Calculated properties

| Crystal | Case | Theory | Remark | Result |
|---|---|---|---|---|
| Cl–Si(111) (one Si–Cl bond per top-layer atom) | surface Si atom (bonded to Si, and to 3 O of the adsorbate; 1.7 Å below the adsorbate-free surface's top heavy atom) beside reacted RuO4 (split into ClO2Ru (with Cl from the slab, on Si) and 2 × O (on Si)), coverage 0.87 × 10¹⁴ cm⁻² | r2SCAN+rVV10 | other products may be lower | bond length Si-Si 2.29 Å; shortest bond length Si-O (to the adsorbate) 1.60 Å; longest bond length Si-O (to the adsorbate) 1.63 Å |
| amorphous In-Zn oxide (In:Zn = 2:1) | In atom (neighbours O at 2.01, 2.06 and 2.08 Å; nearest metal In at 2.99 Å; 2.94 Å from the defect) with the most spin in its sphere at an O vacancy holding one H (charge 0; as H on metal; the missing O was bonded to 3 In; nearest metals In at 2.1 Å, In at 2.2 Å, In at 2.8 Å, In at 2.9 Å and In at 3.5 Å) | HSE06 on r2SCAN geometries | a learned potential made the glass; the structure isn't a minimum in HSE06; this form is never the stable one in HSE06 | net s spin on the atom (in its PAW sphere) 0.070 electrons; net p spin on the atom (in its PAW sphere) 0.072 electrons; net d spin on the atom (in its PAW sphere) 0.011 electrons |